{"compound": "Gd₃Pt₂In₃", "space_group": "P6̄2m", "method": "GAM", "magnetic moment [Bohr magnetons per atom]": 2.62}
{"compound": "MnFePtNi", "space_group": "Imm2", "method": "PBEsol", "magnetic moment [Bohr magnetons per atom]": 0.00}
{"compound": "CrAsS4", "space_group": "C2/m", "system": "started as C2", "method": "PBEsol+SOC", "magnetic moment [Bohr magnetons per atom]": 0.50}
{"compound": "Mg2ZnCoF8", "space_group": "P-1", "system": "+2.25% shear strain between [100] and [001]", "method": "r2SCAN", "magnetic moment [Bohr magnetons per atom]": 0.25}
{"compound": "PuGa₂", "space_group": "P6/mmm", "system": "+2.25% biaxial strain in the (11-20) plane", "method": "mTASK", "magnetic moment [Bohr magnetons per atom]": 2.03}
{"compound": "PbRhF₆", "space_group": "R3̄", "system": "on the lattice of SnRhF6", "method": "LDA", "magnetic moment [Bohr magnetons per atom]": 0.10}
{"compound": "CaRhF₆", "space_group": "R3̄m", "method": "PBEsol", "magnetic moment [Bohr magnetons per atom]": 0.12}
{"compound": "Zr₄CrN₅", "space_group": "R3̄m", "method": "SOGGA", "magnetic moment [Bohr magnetons per atom]": 0.22}
{"compound": "Sr₂CaCoS₆", "space_group": "P2₁/c", "method": "HSE06", "magnetic moment [Bohr magnetons per atom]": 0.10}
{"compound": "MnSnS₄", "space_group": "P2/m", "system": "spins alternating (001) planes", "method": "r²SCAN+rVV10", "magnetic moment [Bohr magnetons per atom]": 0.00}
{"compound": "tetrataenite (NiFe)", "system": "+2.25% shear strain between [100] and [001]", "method": "PBEsol", "magnetic moment [Bohr magnetons per atom]": 1.57, "experiment": "unstrained Fe0.5Ni0.5 (alloy, Fm-3m): saturation moment per atom 1.56 μB (single crystal, 300 K, disordered, volume magnetization)"}
{"compound": "Fe2Sb3", "space_group": "R-3c", "system": "+1.5% biaxial strain in the (0001) plane, other dimensions held", "method": "r²SCAN+rVV10", "magnetic moment [Bohr magnetons per atom]": 0.91}
{"compound": "AmNTe", "space_group": "P4/nmm", "method": "rVV10+SOC", "magnetic moment [Bohr magnetons per atom]": 1.47}
{"compound": "LaMnSb₂", "space_group": "P4/nmm", "method": "LAK", "magnetic moment [Bohr magnetons per atom]": 0.00}
{"compound": "LaCr₂Si₂", "space_group": "I4/mmm", "system": "+1.6% uniaxial strain along [110]", "method": "r2SCAN", "magnetic moment [Bohr magnetons per atom]": 0.00}
{"compound": "SrFeAlSe₄", "space_group": "P4/nbm", "system": "at 1 GPa", "method": "PBEsol", "magnetic moment [Bohr magnetons per atom]": 0.67}